DFT results

## La2Pt2Sn [P4/mbm]
r2SCAN meta-GGA results
field gradient Vzz (La): -5.57 ×10²¹ V/m²
field gradient's asymmetry (La): 0.68
quadrupole coupling size (La): 27.7 MHz
highest NQR line (La): 5.66 MHz
field gradient Vzz (Sn): 3.04 ×10²¹ V/m²
field gradient's asymmetry (Sn): 0.00